First-principles data

AM05 predicts that intermetallic Mg2WPd9 (P4/mmm) has a DOS within ~0.4 eV of EF of 0.681 states/eV per atom.

DFT-HSE06 gives the (110) surface of TaAuAg (P4/nmm) (6.0 Å film) (remark: doubtful: it includes the strain energy of another functional's geometry) a γ_surf of 1.64 J/m².

revM06 predicts that Ag substituting for Sr (8-fold site) in β-Sr2SiO4 (P21/c) (1 in 8) has a theoretical occupied-unoccupied gap of 3.764 eV, a net spin magnetisation per cell of 1 Bohr magnetons and a largest on-site spin moment of 0.512 Bohr magnetons.

OFR2 gives a neutral vacancy on the N sublattice (V(N)) (next to 6 Hf) in magnesium hafnium nitride MgHf3N4 (Pm-3m) (supercell size: 32 atoms) a DOS within ~0.4 eV of EF of 0.181 states/eV per atom.

DFT-r2SCAN gives the cadmium zinc oxide Cd2ZnO3 (Imm2) an enthalpy of formation of -1.30 eV per atom.

DFT-HSE06 predicts that neutral antisite Rh on the Pt sublattice (Rh(Pt)) in intermetallic RuRhPtAl3 (Amm2) (24-atom supercell, referenced to the pure elements) (remark: doubtful: it includes the strain energy of another functional's geometry) has a formation energy of -0.34 eV.

EAM (force field) gives a (100)-oriented intermetallic TiTaMo4 surface (Cmmm) (t_film = 8.9 Å) a γ_surf of 2.00 J/m².

DFT-r2SCAN gives an Y-for-Sr substitution (Y(Sr)) (9-fold site) in Ruddlesden–Popper Ti3Sr4O10 (12.5% Y substitution) a theoretical occupied-unoccupied gap of 0.000 eV.

r2SCAN+D3(BJ) predicts that a sheet of indium(III) telluride (P1) (1 layer thick) has an enthalpy of formation of -0.33 eV per atom.

r2SCAN+rVV10 predicts that Sn substituting for Zr in Pb3Zr2TiO9 (Cm) (1 in 6) has a theoretical widest band gap in the vicinity of the Fermi level of 3.136 eV and a theoretical occupied-unoccupied gap of 3.136 eV.

N12-SX predicts that a (100)-oriented HgRb2GeSe4 surface (I-4) (t_film = 11.6 Å) has a theoretical direct gap Eg,dir of 2.204 eV.

DFT-PBEsol gives Ti4Pb2O9ClF (Cm) (remark: doubtful: the cell and its end members may not have kept one structure) an energy relative to the composition-weighted average of Pb2Ti4O9F2 and Pb2Ti4O9Cl2 in their C2/m forms of -4.294 meV per atom.

r2SCAN+SOC predicts that a neutral vacancy on the Si sublattice (V(Si)) in lanthanum nickel silicide LaNi4Si (Cmmm) (supercell size: 36 atoms) has a DOS within ~0.4 eV of EF of 0.587 states/eV per atom.

DFT-HSE06 gives a (110)-oriented intermetallic MgRhCuSn surface (F-43m) (t_film = 4.4 Å) (remark: doubtful) a DOS within ~0.2 eV of EF of 0.505 states/eV per atom.

DFT-PBEsol gives the rubidium gold silicide RbAu3Si (R3m) an average volume per atom of 22.7 A^3/atom.

DFT-r2SCAN predicts that a sheet of ruthenium(III) iodide (P-31m) (1 layer thick) has a magnetization M of 0.25 μ_B/atom.

DFT-PBEsol predicts that intermetallic Fe4Co3PtNi2 (P4mm) has a bulk modulus B of 221 GPa.

PET-OMat-S (machine-learned potential) gives Ag4In (R-3m) an enthalpy of formation of 0.02 eV per atom.

TPSS predicts that a Ti-for-Sn substitution (Ti(Sn)) in intermetallic IrSn2 (Fm-3m) (1 out of 16) has a DOS within ~0.4 eV of EF of 0.435 states/eV per atom.

rVV10 predicts that neutral antisite Cl on the Pd sublattice (Cl(Pd)) in PdSe6Cl2 (P21/c) (supercell size: 36 atoms) has a theoretical widest band gap in the vicinity of the Fermi level of 0.649 eV and a theoretical occupied-unoccupied gap of 0.000 eV.

r2SCAN+rVV10 predicts that a Mn-for-Cu substitution (Mn(Cu)) in intermetallic Hf3Cu2Al7 (C2/m) (1 out of 6) has a DOS within ~0.4 eV of EF of 0.318 states/eV per atom.

DFT-r2SCAN predicts that a (10-10) film of scandium indium nitride Sc2InN (approximately 14 Å thick, indexed in the ordered unit cell, with Ga on the outermost In sites) has a WF of 3.38 eV.

GFN1-xTB (tight binding) predicts that SnGe2Si7 (Imm2) has a theoretical widest band gap in the vicinity of the Fermi level of 0.206 eV and a theoretical occupied-unoccupied gap of 0.206 eV.

DFT-PBEsol predicts that Ca2LaIr (Pnma) has a θD from elastic constants of 202.9 K.

DFT-HSE06 gives a Ru-for-Ta substitution (Ru(Ta)) in lithium barium tantalum oxide LiBa3Ta2O9 (P-3m1) (1 out of 6) a ΔE_sub of 4.88 eV.

AM05 gives Fe substituting for Ta in M-type LuTaO4 (C2/c) (1 in 4) (remark: doubtful: it includes the strain energy of another functional's geometry) a ΔE_sub of 7.42 eV.

HISS gives a (001) film of HfVO4 (about 10 Å thick ({110} on the underlying tetragonal axes), with S for the outermost O) (remark: doubtful: the k-mesh, or the interpolation on it, may be too coarse) a magnetization M of 0.21 μ_B/atom.

DFT-PBEsol predicts that a neutral vacancy on the Al sublattice (V(Al)) (site 2 of 3) in intermetallic Ba2MgGa3Al4 (P-4m2) (supercell size: 30 atoms) has a DOS within ~0.4 eV of EF of 0.325 states/eV per atom.

OFR2 predicts that a Ti-for-Ir substitution (Ti(Ir)) (site 1 of 2) in intermetallic TaIr (Pmma) (1 out of 12) has a ΔE_sub of 1.38 eV.

DFT-PBEsol gives Fe2Pd5Pt (I4/mmm) a magnetization M of 1.08 μ_B/atom.

PET-OMat-S (machine-learned potential) predicts that intermetallic FeCoPdNi (P4mm) has an elastic tensor component C44 of 106.0 GPa, a Poisson's ratio (Hill) of 0.295, a longitudinal sound velocity vl (polycrystalline) of 5.382 km s⁻¹, a transverse elastic wave velocity in the polycrystal of 2.901 km s⁻¹ and a θD from elastic constants of 417.3 K.

DFT-r2SCAN predicts that a Bi-for-Si substitution (Bi(Si)) (site 2 of 2) in AuSiAs (P1) (1 out of 12) has a ΔE_sub of 1.37 eV.